Computed values

Task: estimate the DFT-r2SCAN result for the Co2Pt3(105) surface (space group No. 139).
Answer: γ_surf 1.8 J/m^2